Simulation summary

- Cs2PbIBrCl2 [I4mm]: r2SCAN+rVV10 mean Bader charge (Cs) 0.86 e, mean Bader charge (Pb) 1.23 e, mean Bader charge (I) -0.72 e, mean Bader charge (Br) -0.75 e, mean Bader charge (Cl) -0.74 e
- Mn4Ni15In [P4/mmm]: r2SCAN meta-GGA mean Bader charge (Mn) 0.68 e, mean Bader charge (Ni) -0.22 e, mean Bader charge (In) 0.53 e
- MnAgZn [P4/nmm]: r2SCAN meta-GGA mean Bader charge (Mn) 0.22 e, mean Bader charge (Ag) -0.13 e, mean Bader charge (Zn) -0.09 e
- C13H14BrNO3S [P-1]: r2SCAN+rVV10 mean Bader charge (C) -0.01 e, mean Bader charge (H) 0.16 e, mean Bader charge (O) -1.41 e, mean Bader charge (N) -1.20 e, mean Bader charge (S) 3.39 e, mean Bader charge (Br) -0.10 e